Computed values

compound & symmetry & theory & result \\
\hline
trigonal HfZnP$_{2}$ & P3m1 & r2SCAN & density 6.53 g/cm³; E$_{hull}$ (compound itself excluded from the hull) 108 meV per atom; cohesive energy of the solid 4.41 eV atom⁻¹; density of states at the Fermi level 0.07 per eV per atom \\
orthorhombic LiSbS$_{2}$ & Pna2$_{1}$ & HSE06 & calculated E$_{gap}$ 1.03 eV \\